Simulation summary

formula, space group, system, theory, result
wurtzite GaN, "P6₃mc, no. 186", "pair made of the hydrogen interstitial and the hydrogen interstitial (Hᵢ–Hᵢ), charge 0, atom: N with 4 Ga at 1.94 to 1.98 Å, 2.2 Å from the defect", r2SCAN meta-GGA, N Bader charge q (ground state) -1.61 e; change in N Bader charge relative to the perfect crystal 0.00 e
β-Si₃N₄, "P6₃/m, no. 176", "zirconium replacing silicon (Zr_{Si}), net charge 0 e", r2SCAN meta-GGA, Bader atomic charge at a single N site (distance to defect centre: 3.4 Å) -2.31 e; Bader atomic charge at a single Si site (distance to defect centre: 3.7 Å) 3.08 e